DFT results

* trigonal NbSeTe [No. 164]: HSE06+D3(BJ) softest optical mode frequency at q = 0 (negative if unstable) 26.28 1/cm